| Crystal | Case | Functional | Remark | Ga 1s BE shift (initial state only) vs. mean Ga BE of the defect-free film [eV] | ΔE_B(Ga 1s, initial state) with respect to the same site in the defect-free cell [eV] |
|---|---|---|---|---|---|
| a-In-Ga-O (cation ratio In:Ga = 1:5) | Ga atom (bonded to 4 O; 3.00 Å from the defect) at interstitial H (charge +1; as a hydroxyl; nearest metals Ga at 2.3 Å, Ga at 2.5 Å, In at 2.5 Å, Ga at 2.6 Å and Ga at 3.0 Å) | DFT (r2SCAN) | not checked against measurements; a learned potential made the glass; without the cell's charged background, about 0.2 eV higher per unit of positive charge; with the core hole its sign may differ | -0.21 | -0.13 |